Computed values

With r2SCAN, of the electrons alone, at long wavelengths, we obtain for K₂TeI₂Cl₄ (space group No. 12) a birefringence Δn of 0.294 and an optical index n of 1.978. With r2SCAN, of the electrons alone, at long wavelengths, we obtain for Rb2NiP2 (space group Cmcm) a birefringence Δn of 0.788 and an optical index n of 2.619.